Computed values

Within rSCAN, Ge2STe in P21/m (remark: doubtful: it includes the strain energy of another functional's geometry) is found to have an energy of formation of -0.08 eV/atom.

When HfO2 (monoclinic, P21/c) is measured, the formation enthalpy is -1144.7 kJ/mol (298 K). Within HSE06, HfO2 in Pbcn is found to have an energy of formation of -3.74 eV/atom.

Within SevenNet-0 (machine-learned potential), AlGaBSb3 in Cm is found to have an energy of formation of 0.14 eV/atom.

Within r2SCAN, Fe3Co2Ni in P3m1 (remark: not the ground state; doubtful) is found to have an energy of formation of 0.03 eV/atom.

Within PBEsol, Ga4Ir2Sc in R-3m is found to have an energy of formation of -0.64 eV/atom.

Within rev-vdW-DF2, Sc2ZnSe4 in Fd-3m is found to have an energy of formation of -1.46 eV/atom.

Experimentally, TaB2 (P6/mmm) has a formation enthalpy of -209.3 kJ/mol (298 K). Within PBEsol, TaB2 in I41/amd is found to have an energy of formation of -0.70 eV/atom.

Ta5Se2 in I4/mmm was studied in PET-OMat-S (machine-learned potential) (remark: doubtful: it includes the strain energy of another functional's geometry), where its energy of formation equals -0.37 eV/atom.